Simulation summary

When Sr<sub>3</sub>Au<sub>4</sub>Ge<sub>4</sub> (Immm) is calculated with r2SCAN, the electrons per atom (filled shells, Au 5d) is 9.6, the band centre from the Fermi level (filled shells, Au 5d) is -5.03 eV, the electrons per atom (filled shells, Ge 4s) is 1.7, the band centre from the Fermi level (filled shells, Ge 4s) is -8.33 eV, the electrons per atom (filled shells, Ge 4p) is 3.3 and the band centre from the Fermi level (filled shells, Ge 4p) is -2.77 eV.

We ran r²SCAN+rVV10 on C<sub>12</sub>H<sub>17</sub>NO<sub>5</sub>S (P-1) and found that its electrons per atom (filled shells, C 2p) is 2.8, its band centre from the valence band top (filled shells, C 2p) is -4.53 eV, its electrons per atom (filled shells, H 1s) is 0.7, its band centre from the valence band top (filled shells, H 1s) is -5.15 eV, its electrons per atom (filled shells, O 2p) is 4.7 and its band centre from the valence band top (filled shells, O 2p) is -3.22 eV.

When Tl<sub>3</sub>MnSn<sub>2</sub>Se<sub>6</sub> (C2/m) is calculated with r²SCAN+rVV10, the electrons per atom (filled shells, Tl 6s) is 1.9, the band centre from the Fermi level (filled shells, Tl 6s) is -5.29 eV, the electrons per atom (filled shells, Tl 6p) is 1.0, the electrons per atom (filled shells, Mn 3d) is 5.3, the band centre from the Fermi level (filled shells, Mn 3d) is -3.30 eV and the electrons per atom (filled shells, Sn 5s) is 1.4.

We ran r²SCAN+rVV10 on C<sub>11</sub>H<sub>13</sub>N<sub>2</sub>O<sub>2</sub>PS (P-1) and found that its electrons per atom (filled shells, C 2p) is 2.8, its band centre from the valence band top (filled shells, C 2p) is -5.08 eV, its electrons per atom (filled shells, H 1s) is 0.7, its band centre from the valence band top (filled shells, H 1s) is -5.47 eV, its electrons per atom (filled shells, P 3p) is 1.6 and its band centre from the valence band top (filled shells, P 3p) is -6.53 eV.

When GdRh<sub>3</sub>C (Pm-3m) is calculated with r2SCAN, the electrons per atom (filled shells, Gd 5d) is 2.0, the band centre from the Fermi level (filled shells, Gd 5d) is -3.30 eV, the electrons per atom (filled shells, Gd 4f) is 7.1, the band centre from the Fermi level (filled shells, Gd 4f) is -4.89 eV, the electrons per atom (filled shells, Rh 4d) is 8.1 and the band centre from the Fermi level (filled shells, Rh 4d) is -2.92 eV.

When SrCmVO<sub>4</sub> (Aem2) is calculated with r²SCAN+U, the electrons per atom (filled shells, O 2p) is 5.0 and the band centre from the valence band top (filled shells, O 2p) is -4.21 eV.

We ran r2SCAN on ZrPdCuZn (F-43m) and found that its electrons per atom (filled shells, Zn 3d) is 10 and its band centre from the Fermi level (filled shells, Zn 3d) is -7.16 eV.

We ran r²SCAN+rVV10 on RbKBa<sub>2</sub>Br<sub>6</sub> (R3) and found that its electrons per atom (filled shells, Rb 4p) is 6.0, its band centre from the valence band top (filled shells, Rb 4p) is -8.64 eV, its electrons per atom (filled shells, K 3p) is 6.0, its band centre from the valence band top (filled shells, K 3p) is -11.39 eV, its electrons per atom (filled shells, Ba 5p) is 6.0 and its band centre from the valence band top (filled shells, Ba 5p) is -10.74 eV.